First-principles data

Calculations on a gadolinium-on-titanium substitution in L12 TiPt$_3$ in #221 (1 in every 8 substituted) with r²SCAN yield a density of states within about 0.4 eV of the Fermi level of 0.463 states/eV per atom, a spin polarisation near the Fermi level of 0.43 %, a net spin moment of the cell of 7.019 μB and a largest spin moment on one atom of 6.992 μB.
With BEEF-vdW, we obtain for a neutral zirconium vacancy (site 1 of 2) in Zr$_4$SnC$_2$Sb in #187 (32-site supercell) a density of states within about 0.4 eV of the Fermi level of 0.404 states/eV per atom.
Calculations on Hf2Al in I4/mcm with mBEEF yield a density of states within about 0.4 eV of the Fermi level of 1.003 states/eV per atom.
With DFT-LDA, we obtain for W3ReS4Se4 in Pmm2, No. 25 a density of states within about 0.4 eV of the Fermi level of 0.236 states/eV per atom and a largest spin moment on one atom of 0.001 μB.
With optB88-vdW, we obtain for an arsenic-on-selenium substitution in Nb$_2$Pt$_3$S$_8$Se$_2$ in #164 (1 in every 6 substituted) a density of states within about 0.4 eV of the Fermi level of 0.360 states/eV per atom.
Calculations on TiFeH in #51 with HSE (remark: doubtful: the cells may be in different spin or electronic states, so their differences needn't come from the stated change) yield a density of states within about 0.4 eV of the Fermi level of 0.314 states/eV per atom.
Calculations on a neutral Te vacancy (site 3 of 3) in Hf3S2SeTe3 in Cm (27-atom cell) with HISS yield a density of states within about 0.4 eV of the Fermi level of 0.281 states/eV per atom.
Calculations on PtIn2 in Fm-3m with r²SCAN yield a density of states within about 0.4 eV of the Fermi level of 0.366 states/eV per atom.